When the (210) facet of DyMgPdAg intermetallic in F$\bar{4}$3m is calculated with r2SCAN, the WF is 3.56 eV. We ran r2SCAN+U on Cs$_3$NiO$_2$(O$_2$) in P$\bar{1}$ and found that its V/N is 24.0 Å3/atom. We ran at 0 K, r2SCAN on barium neodymium fluoride (Ba$_5$Nd$_3$F$_{19}$) in R3m and found that its largest clamped electro-optic coefficient is 2.51 pm/V, its constant-strain EO figure of merit n³r in the most favorable direction is 9.9 pm/V and its highest ratio of constant-strain n³r to relative permittivity along the field is 0.69 pm/V. When copper tin fluoride (CuSnF$_6$) in P$\bar{1}$ is calculated with r2SCAN+U, the magnetic moment is 0.00 μB/atom. We ran HSE06 on yttrium bismuth oxide (YBiO$_4$) in P2/c and found that its calculated bandgap is 2.15 eV. When TaBeB in P63/mmc is calculated with r2SCAN, the electrical resistivity at 300 K is 9.9 μΩ·cm. We ran r2SCAN on ruthenium arsenide (RuAs) in Pnma and found that its V/N is 15.2 Å3/atom. We ran r2SCAN+U on Gd2Mo2O7 in I41/a and found that its formation energy from the elements is -2.91 eV per atom. When AlTiSbO6 in P42nm (temperature: 300) is calculated with r2SCAN, the phonon thermal conductivity along the c axis at room temperature from r2SCAN Boltzmann transport calculations is 15.84 W/m-K. We ran r2SCAN on Li$_2$CdSiTe$_4$ in I$\bar{4}$ and found that its modulus of rigidity is 12 GPa and its tensile modulus is 31 GPa. When NaSbP$_2$S$_6$ in P2$_1$ is calculated with DD-r2SCANH with spin-orbit coupling, the offset of the lowest direct gap above the band gap computed with DD-r²SCANH is 0.10 eV. We ran r2SCAN+U on zinc tungsten oxide (Zn$_2$W$_3$O$_8$) in P2$_1$3 and found that its r2SCAN+U BTE 4ph share of heat-carrying phonon scattering at room temperature is 2.9 %. We ran HSE06 on YInTe4 in I4/mcm and found that its calculated smallest direct gap is 1.61 eV. We ran r2SCAN on LiBO2 in Pna21 and found that its modulus of rigidity is 123 GPa and its tensile modulus is 298 GPa. We ran a learned potential, quasi-harmonic to first order, on a structure that the potential relaxed and DFT didn't on Y2CrSbO7 in Imma and found that its axial thermal expansivity (1/c)(dc/dT) at room temperature from an ML potential is 7.1 ×10⁻⁶ K⁻¹. We ran r2SCAN+U on KPb2MgZnV3O12 in Cc and found that its magnetic moment is 0.00 μB/atom. When PbPoO$_3$ in Cc is calculated with r2SCAN, the magnetic moment is 0.00 μB/atom. We ran r2SCAN on hexagonal tungsten bronze-type AlF$_3$ and found that its modulus of rigidity is 67 GPa and its tensile modulus is 140 GPa. We ran r2SCAN on ScMgAu$_2$ intermetallic in Fm$\bar{3}$m and found that its magnetic moment is 0.00 μB/atom. When SrHf2N3 in Immm is calculated with r2SCAN, from the optical spectrum, the Drude plasma frequency is 4.97 eV. We ran r2SCAN+rVV10 on Sn$_2$TeS$_3$Cl$_2$ in P1 and found that its ρ is 3.77 g cm⁻³, its ΔE vs. competing phases is 35 meV per atom and its cohesive energy per atom is 3.29 eV per atom. We ran r2SCAN on Mg2B2O in R-3m and found that its ρ is 3.01 g cm⁻³, its cohesive energy per atom is 4.98 eV per atom and its electronic density of states at the Fermi level N(E$_F$) is 0.145 per eV per atom. When Na5Cd12In12 in P-6m2 is calculated with r2SCAN, the magnetic moment is 0.00 μB/atom. When CuAu2TaTe4 in P-42m is calculated with r2SCAN, the K$_0$ is 32 GPa.